Calculated properties

formula & space group & functional & crystal density [g/cc] & formation energy with respect to competing phases [meV per atom] & cohesive energy of the solid [eV/atom] \\
\hline
SrBr$_2$F & No. 139 & r2SCAN+rVV10 & 3.74 & 72 & 3.95 \\